DFT results

formula, symmetry, functional, remark, heat of formation [eV/atom]
HfTi3C4, "Pm-3m, no. 221", PBE, -, -0.86
TiNbCN, P4/mmm, r2SCAN, -, -1.21
TiTaCu2, Pmmm, r2SCAN, -, 0.05
In4P3As, "P-43m, no. 215", MS2, -, -0.21
MoP, P-6m2, PET-OMAD-S (machine-learned potential), -, -0.76
YAgSn, "P63mc, no. 186", PBEsol+SOC, doubtful: it includes the strain energy of another functional's geometry, -0.68
Nb2AsP3, Cm, PBEsol, -, -0.73
BAl2P2As, I-4m2, PET-OMAD-S (machine-learned potential), -, -0.24